Simulation summary

PBEsol+DMFT at 600 K with a fixed double counting run on MgNi2C [P4/mmm], double counting: fixed, kelvin: 600 finished: magnetic-ion contribution to the states at the poorer edge of the DMFT gap (0 if there is no gap or a wide band sets it) = 0.0 %
r²SCAN+rVV10 run on LuTeF [Cmcm, No. 63] finished: mass density = 7.72 g/cm^3, ΔE vs. competing phases = 41 meV/atom, E_coh per atom = 5.46 eV/atom
r2SCAN meta-GGA run on Cs3MnF7 [P4/mbm, No. 127] (remark: the magnetic order is undecided) finished: site magnetic moment (max.) = 2.44 Bohr magnetons, volume magnetization μ_0M = 0.16 T
r2SCAN meta-GGA run on Ba2ZrReO6 [Fm-3m, No. 225] finished: mass density = 7.68 g/cm^3, E_coh per atom = 6.40 eV/atom
r²SCAN+U run on K2Ni3F12 [P-4m2, No. 115] finished: ΔE_f = -2.04 eV/atom
r2SCAN meta-GGA run on NiPtTe2 [R-3m] finished: mass density = 9.60 g/cm^3, E_coh per atom = 3.97 eV/atom, total density of states (TDOS) at E_F = 0.46 per eV per atom
r2SCAN meta-GGA run on ZrMo2Ni2B4 [Immm, No. 71] finished: modulus of rigidity = 159 GPa, Young's modulus E = 397 GPa
r2SCAN meta-GGA run on La3SbTe3 [C2, No. 5] finished: ΔE_f = -1.79 eV/atom
DFT (PBE) run on Nd2TeS2 [P-3m1, No. 164] (remark: 4f moments left out) finished: magnetization M = 0.00 Bohr magnetons per atom
r2SCAN meta-GGA run on GdPt2In [P6_3/mmc, No. 194] finished: modulus of rigidity = 41.7 GPa, Young's modulus E = 113 GPa
r2SCAN meta-GGA run on α-quartz BeF2 [P3_121, No. 152], (11-21) surface plane finished: surface energy γ = 0.89 J m-2
r2SCAN meta-GGA run on RbSc(SO4)2 [P-3, No. 147] finished: ΔE_f = -2.22 eV/atom
r²SCAN+rVV10 run on beta-SnF2 [P2_12_12_1, No. 19] finished: magnetization M = 0.00 Bohr magnetons per atom
r²SCAN+U run on Sr2NiSbO6 [I4/m, No. 87] finished: mass density = 6.17 g/cm^3, ΔE vs. competing phases = 37 meV/atom
r²SCAN+U run on ScCrO2 [R-3m, No. 166] finished: mass density = 4.03 g/cm^3, ΔE vs. competing phases = 197 meV/atom
vdW-DF3-opt2 run on LaOBr [R-3m, No. 166] finished: magnetization M = 0.00 Bohr magnetons per atom
r2SCAN meta-GGA run on MgZrNi [P4/mbm, No. 127] finished: mass density = 5.50 g/cm^3, E_coh per atom = 4.25 eV/atom, total density of states (TDOS) at E_F = 0.532 per eV per atom
DFT (PBE) run on TaOsP [Pnma] finished: ΔE_f = -0.57 eV/atom
r²SCAN+rVV10 run on Pd2As [P-62m, No. 189] finished: modulus of rigidity = 18 GPa, Young's modulus E = 51 GPa
r²SCAN+rVV10 run on CdSiP2 [I-42d] finished: mass density = 3.99 g/cm^3, ΔE vs. competing phases = -121 meV/atom, E_coh per atom = 3.59 eV/atom [measured: density = 4 g/cm³ (chalcopyrite)]
r2SCAN meta-GGA run on Sc3In3Sn4 [Cmmm, No. 65] finished: modulus of rigidity = 17 GPa, Young's modulus E = 46 GPa
r²SCAN+rVV10 run on LiMn2AlTe4 [I-42m, No. 121] finished: ΔE_f = -0.61 eV/atom
r2SCAN meta-GGA run on LaIrAs [I4_1md, No. 109] finished: modulus of rigidity = 36 GPa, Young's modulus E = 97 GPa
r2SCAN meta-GGA run on AgAuGa2O4 [R3m, No. 160] finished: magnetization M = 0.00 Bohr magnetons per atom
r2SCAN meta-GGA run on LiMg2Be2B [R-3m, No. 166] finished: mass density = 1.58 g/cm^3, ΔE vs. competing phases = 67 meV/atom, E_coh per atom = 3.14 eV/atom, total density of states (TDOS) at E_F = 0.19 per eV per atom
r²SCAN+U run on NbMoF6 [P4/mmm, No. 123] finished: volume per atom = 17.6 Å3/atom
r²SCAN+U run on K2NaTiF6 [Immm, No. 71] (remark: the magnetic order is undecided) finished: site magnetic moment (max.) = 0.72 Bohr magnetons, volume magnetization μ_0M = 0.08 T, ferromagnetic stabilization energy relative to the lowest competing magnetic order = 0.0 meV per magnetic atom
HSE06 hybrid DFT run on Cu2SnBr6 [R-3] finished: calculated bandgap energy = 1.41 eV
r²SCAN+U run on Mn2WF7 [C2, No. 5] finished: site magnetic moment (max.) = 4.16 Bohr magnetons, volume magnetization μ_0M = 0.00 T, ferromagnetic stabilization energy relative to the lowest competing magnetic order = -43 meV per magnetic atom
r²SCAN+rVV10 run on SrAgPoF [P4/nmm, No. 129] finished: calculated bandgap energy = 1.05 eV
r2SCAN meta-GGA run on Li2Fe2OSe3 [Pc, No. 7] finished: current spin polarization P (maximized over direction) = 0.0 %, maximum altermagnetic spin splitting = 0.00 eV, mean altermagnetic band splitting = 0.000 eV, energy of the lowest non-altermagnetic order relative to the lowest altermagnetic order = -164.1 meV per magnetic atom
r²SCAN+rVV10 run on AgBi2O2I3 [I4/mmm] finished: mass density = 7.62 g/cm^3, ΔE vs. competing phases = 31 meV/atom, E_coh per atom = 3.15 eV/atom, total density of states (TDOS) at E_F = 0.07 per eV per atom